Compound & System & Method & Remark & Increase in Gibbs energy at 25 °C across the pair of points setting the barrier in ωB97M-V [kJ/mol] \\
\hline
Zr–N bond-breaking step in wet etching of surface-oxidized zirconium nitride by aqueous H$_2$O$_2$ (ZrF$_3$-NHZr(OH)$_3$ cluster, no O–O scission) & pathway with the entering group first bound to the metal, at 1 M etchant with 3 more explicit waters & B3LYP-D4/C-PCM & this method missed its lab check; the metal has fewer neighbors than in many solids, so may react far more easily than its film; the metal may hold too few waters; ωB97M-V's barriers on metals are below measured ones; forms with a further bridge, which can be much lower, were left out & 48.0 \\